Simulation summary

rev-vdW-DF2 run on hydroxylated α-Al2O3(0001) surface with 15.3 bridging OH groups per nm², band of the rock of CH3 bonded to C (mixed with the twist of CH2 bonded to C and Zn; wag of CH2 bonded to C and Zn; the lower in wavenumber of 2 such; 2 modes per cell) at the reacting site after the step O-SiMe3* + ZnEt2 → O-ZnEt* + SiMe3Et (earlier: SiMe3(NMe2) binds at O-H and loses NMe2 as HNMe2), 1.4 nm² cell (remark: such values missed their lab check in r2SCAN+rVV10; the product may have lower forms) finished: harmonic wavenumber (intensity-weighted mean) = 915 cm-1